DFT results

| compound | space group | functional | calculated band gap [eV] |
|---|---|---|---|
| MgZn7Ga16Ge8N32 | I-42m | r2SCANh | 2.9 |